Computed values

r2SCAN run on Ir2Si3Te3 [No. 148] finished: volume per atom = 21.7 A^3/atom
r2SCAN run on CrTiO3 [R-3] finished: crystallographic density D_x = 4.88 g cm⁻³, crystal binding energy relative to isolated atoms = 6.13 eV atom⁻¹
r2SCAN+rVV10 run on SrCu2Ge2 [No. 139] finished: spectral width of the hyperbolic region = 0.00 eV, chroma in the L*a*b* color space = 6, L* colour parameter = 68, CIELAB a* = -2, CIELAB yellow-blue coordinate b* = -5, lowest of the three principal plasma energies = 5.39 eV
r2SCAN+U run on PbBiFeTiO6 [R3] finished: shear modulus = 29 GPa, Young's modulus of elasticity = 80 GPa
B3LYP run on CaGe3Se4 [No. 1] finished: computed electronic band gap = 2.22 eV
r2SCAN run on Na4YSb3Se8 [No. 166] finished: ε(0) = 105.4
r2SCAN run on Ca4MgAl10C10 [R3m] finished: shear modulus = 113 GPa, Young's modulus of elasticity = 264 GPa
r2SCAN+rVV10, calibrated run on Hf3Sn5S12 [No. 166], element: Sn finished: tin-119 chemical isomer shift = 1.94 mm/s
r2SCAN run on TiMoC2 [P21/c] finished: ΔE_f = -0.50 eV atom⁻¹
PBEsol run on ScZr2N3 [No. 186] finished: ΔE_f = -2.01 eV atom⁻¹
r2SCAN run on La5Si3O13 [No. 176] finished: compression modulus = 126 GPa
HSE06 run on Ag2InAlTe4 [No. 82] finished: highest Γ-point phonon frequency without LO–TO splitting (HSE06) = 303 cm⁻¹, integrated molar absorption coefficient of the strongest IR line at the HSE06 level = 536 km/mol per formula unit, total IR intensity per unit volume (HSE06) = 4.95 km/mol per Å³, HSE06 IR intensity ratio I_max/ΣI = 42 %, strongest IR-active phonon frequency from the HSE06 hybrid functional = 303 cm⁻¹